DFT results

| Compound | Symmetry | Theory | Result |
|---|---|---|---|
| SnIn2ZnSb4 | I-42m | r2SCAN+rVV10 | rms displacement at 298 K (Sb, c) 0.113 Å; rms displacement at 298 K (Sb, perpendicular to c) 0.113 Å |
| omega-tungsten diboride | - | r2SCAN meta-GGA | rms displacement at 298 K (W, c) 0.041 Å; rms displacement at 298 K (W, perpendicular to c) 0.044 Å; rms displacement at 298 K (B, c) 0.060 Å; rms displacement at 298 K (B, perpendicular to c) 0.057 Å |
| Ca2MnTa2O8 | C2/c | r2SCAN+U | rms displacement at 298 K (Ca, a) 0.125 Å; rms displacement at 298 K (Ca, b) 0.084 Å; rms displacement at 298 K (Ca, c) 0.090 Å; rms displacement at 298 K (Mn, a) 0.092 Å; rms displacement at 298 K (Mn, b) 0.102 Å; rms displacement at 298 K (Mn, c) 0.082 Å |
| CrMnGeO6 | P4_2nm | r2SCAN+U | rms displacement at 298 K (O, c) 0.058 Å; rms displacement at 298 K (O, perpendicular to c) 0.067 Å |
| LiGeBO4 | I-4 | r2SCAN meta-GGA | rms displacement at 298 K (O, c) 0.084 Å; rms displacement at 298 K (O, perpendicular to c) 0.074 Å |
| PdCaP2O7 | Imma | r2SCAN meta-GGA | rms displacement at 298 K (Ca, a) 0.110 Å; rms displacement at 298 K (Ca, b) 0.092 Å; rms displacement at 298 K (Ca, c) 0.083 Å; rms displacement at 298 K (Pd, a) 0.076 Å; rms displacement at 298 K (Pd, b) 0.077 Å; rms displacement at 298 K (Pd, c) 0.076 Å |
| Na2HPO3·5H2O | Pmn2_1 | r2SCAN+rVV10 | rms displacement at 298 K (P, a) 0.125 Å; rms displacement at 298 K (P, b) 0.104 Å; rms displacement at 298 K (P, c) 0.117 Å; rms displacement at 298 K (O, a) 0.153 Å; rms displacement at 298 K (O, b) 0.135 Å; rms displacement at 298 K (O, c) 0.158 Å |
| Ba5P2O2 | Ima2 | r2SCAN+rVV10 | rms displacement at 298 K (Ba, a) 0.127 Å; rms displacement at 298 K (Ba, b) 0.134 Å; rms displacement at 298 K (Ba, c) 0.138 Å; rms displacement at 298 K (P, a) 0.119 Å; rms displacement at 298 K (P, b) 0.134 Å; rms displacement at 298 K (P, c) 0.143 Å |
| MgB2C2 | Pnnm | r2SCAN meta-GGA | rms displacement at 298 K (Mg, a) 0.096 Å; rms displacement at 298 K (Mg, b) 0.072 Å; rms displacement at 298 K (Mg, c) 0.061 Å; rms displacement at 298 K (B, a) 0.055 Å; rms displacement at 298 K (B, b) 0.072 Å; rms displacement at 298 K (B, c) 0.054 Å |
| In(TeO3)F | P21/c | r2SCAN+rVV10 | rms displacement at 298 K (In, a) 0.099 Å; rms displacement at 298 K (In, b) 0.080 Å; rms displacement at 298 K (In, c) 0.083 Å; rms displacement at 298 K (Te, a) 0.091 Å; rms displacement at 298 K (Te, b) 0.083 Å; rms displacement at 298 K (Te, c) 0.086 Å |
| La2MoSiO8 | P21/c | r2SCAN meta-GGA | rms displacement at 298 K (Si, a) 0.072 Å; rms displacement at 298 K (Si, b) 0.074 Å; rms displacement at 298 K (Si, c) 0.065 Å; rms displacement at 298 K (O, a) 0.101 Å; rms displacement at 298 K (O, b) 0.100 Å; rms displacement at 298 K (O, c) 0.099 Å |
| gadolinium disilicate (Gd2Si2O7) | P2_1/c | r2SCAN meta-GGA | rms displacement at 298 K (Gd, a) 0.067 Å; rms displacement at 298 K (Gd, b) 0.076 Å; rms displacement at 298 K (Gd, c) 0.069 Å; rms displacement at 298 K (Si, a) 0.063 Å; rms displacement at 298 K (Si, b) 0.067 Å; rms displacement at 298 K (Si, c) 0.067 Å |
| Ag3Ho2CsTe5 | Cmcm | r2SCAN+rVV10 | rms displacement at 298 K (Cs, a) 0.144 Å; rms displacement at 298 K (Cs, b) 0.138 Å; rms displacement at 298 K (Cs, c) 0.138 Å; rms displacement at 298 K (Ag, a) 0.148 Å; rms displacement at 298 K (Ag, b) 0.145 Å; rms displacement at 298 K (Ag, c) 0.160 Å |
| CrLaS3 | Pnma | r2SCAN meta-GGA | rms displacement at 298 K (La, a) 0.086 Å; rms displacement at 298 K (La, b) 0.067 Å; rms displacement at 298 K (La, c) 0.083 Å; rms displacement at 298 K (Cr, a) 0.076 Å; rms displacement at 298 K (Cr, b) 0.074 Å; rms displacement at 298 K (Cr, c) 0.072 Å |
| La4O4S3 | Amm2 | r2SCAN meta-GGA | rms displacement at 298 K (S, a) 0.126 Å; rms displacement at 298 K (S, b) 0.094 Å; rms displacement at 298 K (S, c) 0.095 Å |
| Ge2SeS | Pmc2_1 | r2SCAN+rVV10 | rms displacement at 298 K (Ge, a) 0.109 Å; rms displacement at 298 K (Ge, b) 0.129 Å; rms displacement at 298 K (Ge, c) 0.123 Å; rms displacement at 298 K (Se, a) 0.098 Å; rms displacement at 298 K (Se, b) 0.121 Å; rms displacement at 298 K (Se, c) 0.116 Å |